Simulation summary

β-Si<sub>3</sub>N<sub>4</sub>(0001), bare and reconstructed, one impact of a neutral 50 eV Ar atom, incident at 75° from the normal, on a line that passes 0.98 Å from N at the top and 1.38 Å from Si 0.6 Å below the top, slab at 0 K, depths below the host's highest atom, negative above it; r2SCAN molecular dynamics (remark: one trajectory, not a mean); kinetic energy of the slab (at 0.8 fs) 0.00 eV; kinetic energy of the slab (at 5 fs) 0.00 eV; kinetic energy of the slab (at 9.2 fs) 0.00 eV; kinetic energy of the slab (at 13.4 fs) 0.00 eV; kinetic energy of the slab (at 17.6 fs) 0.00 eV; kinetic energy of the slab (at 21.8 fs) 0.00 eV
bare Ru(0001), one impact of a neutral 25 eV Ar atom, incident along the normal, on a line that passes 0.77 Å from Ru at the top and 1.30 Å from Ru 2.0 Å below the top, slab at 0 K, depths below the host's highest atom, negative above it; r2SCAN molecular dynamics (remark: one trajectory, not a mean); kinetic energy of the slab (at 1.2 fs) 0.00 eV; kinetic energy of the slab (at 7.1 fs) 0.00 eV; kinetic energy of the slab (at 13 fs) 0.00 eV; kinetic energy of the slab (at 19 fs) 0.01 eV; kinetic energy of the slab (at 25.5 fs) 0.46 eV; kinetic energy of the slab (at 28.6 fs) 2.57 eV